First-principles data

PBEsol (partly with r2SCAN force constants) + T-matrix and Boltzmann transport gives the Er_Ga defect in indium gallium zinc oxide (ZnInGaO4) (space group R3m) (chemically ordered cell with 1 × 10²⁰ neutral defects per cm³, at 300 K within the relaxation time approximation) (remark: the same calculation in r2SCAN missed its lab check; the real, disordered material conducts heat much less well) a phonon mean free path (below which 50% of the heat is carried) of 200 nm.